Computed values

| formula | space group | case | functional | remark | isotropic ²⁹Si hyperfine coupling a [MHz] | axial ²⁹Si hyperfine coupling b (A∥ = a + 2b) [MHz] |
|---|---|---|---|---|---|---|
| 4H-SiC | P6<sub>3</sub>mc | vanadium substituting for Si adjacent to an interstitial H atom, 4H polytype, charge 0, spin 1, on the quasi-cubic site of Si, about Cs symmetry, nucleus: Si with 4 C at 1.84 to 1.90 Å, 3.15 Å from the atom with the most spin, mean of 2 alike | HSE | the isotropic part lacks core polarization | -7.07 | -0.58 |
| Si-I | - | substitutional Pt adjacent to substitutional Se, charge 0, spin 1, about C3v symmetry, nucleus: Si with 3 Si at 2.34 to 2.36 Å and 1 Se at 2.42 Å, 3.92 Å from the atom with the most spin, mean of 3 alike | DD-PBE0 on HSE06 geometries | the ground state is unsure; sensitive to the k-mesh; rough, as it's sensitive to the k-mesh; the isotropic part lacks core polarization | -4.33 | -0.78 |